First-principles data

V_O–Cl complex near the a-SiO₂/a-InGaZnO₄ interface, model 2, 5.7 Å into the amorphous SiO2 from interface 1
functional: HSE06
remark: one site in one model; not checked against measurements
passivation reaction energy at the midgap Fermi level of amorphous InGaZnO₄, chemical potential set by Cl₂ molecules (negative if exothermic): -1.24 eV
reaction energy of passivation by HCl with release of 1/2 H₂, Fermi level at midgap of amorphous InGaZnO₄ (negative = exothermic): -0.26 eV

defect complex of an oxygen vacancy and an added chlorine atom near the a-Al₂O₃/a-InGaZnO₄ heterointerface, 6.4 Å into the amorphous InGaZnO4 from interface 1
functional: r²SCAN
remark: one site in one model; the defect moves or rebonds away from this site; a lower structure may be missing; includes a wider rearrangement of the stack; not checked against measurements
passivation reaction energy at the midgap Fermi level of amorphous InGaZnO₄, chemical potential set by Cl₂ molecules (negative if exothermic): 0.21 eV
reaction energy of passivation by HCl with release of 1/2 H₂, Fermi level at midgap of amorphous InGaZnO₄ (negative = exothermic): 1.18 eV

SiO₂ on Si(001), Si dangling bond (backed by three Si, a model of the Pb1 centre) with added Cl near the interface, 0.7 Å into the Si from interface 2
functional: r²SCAN
remark: one site in one model; the site was built around H, so may be tight; a lower structure may be missing; not checked against measurements
energy of the passivation reaction with respect to free Cl₂ molecules, for a Fermi level at the center of the Si bandgap (negative values exothermic): -2.46 eV
defect passivation energy with HCl as the reactant and 1/2 H₂ as the byproduct (Fermi energy at the center of the silicon bandgap, negative if exothermic): -1.49 eV